DFT results

Crystal	Space group	Case	Functional	Result
VTi₂ZrSi₄	#47	-	r2SCAN+D3(BJ)-ATM	volume per atom 14.7 A^3/atom
HfZrO4	Pc	-	PBE0@PBE	theoretical bandgap 6.61 eV
In₂SeS	#11	-	PET-OMAD-S+D3(BJ) (machine-learned potential)	modulus of rigidity (Hill average) 20.31 GPa; Young's modulus E in the Hill approximation 53.65 GPa; Poisson's ratio νH in the Hill approximation 0.321
barium hafnium sulfide	#99	-	GGA-PBEsol	theoretical direct gap Eg,dir 0.919 eV
MgCdZn2O4	P3m1	+0.75% uniaxial strain along [11-20]	GGA-PBEsol	volume per atom 12.9 A^3/atom
Al₃Co	#123	+2.4% uniaxial strain along [100]	GGA-PBE	lowest q = 0 optical phonon frequency ν_opt (minus sign if imaginary) 87.98 cm^-1
CuAu-ordered Ga₂SbAs	#115	-	LDA	c44 45.74 GPa; Poisson's ratio νH in the Hill approximation 0.253; estimated Vickers hardness (empirical correlation) 5.487 GPa; vL (polycrystal) 4.462 km s⁻¹; speed of sound (shear waves, polycrystal) 2.566 km s⁻¹; Debye characteristic temperature from elastic data 289.1 K
NiPt₂Co₆Fe₅	#99	+1.5% uniaxial strain along [110]	EAM (force field)	volume per atom 11.5 A^3/atom